DFT results

With evGW0@r²SCAN, we obtain for Ag₂BaGeSSe₃ (P1, No. 1) (+2% axial strain in the [100] direction) a computed smallest direct gap of 1.671 eV.

With hybrid DFT (HSE06), we obtain for InScN₂ (Pmmn, No. 59) (-1% axial strain in the [001] direction) a computed smallest direct gap of 3.240 eV.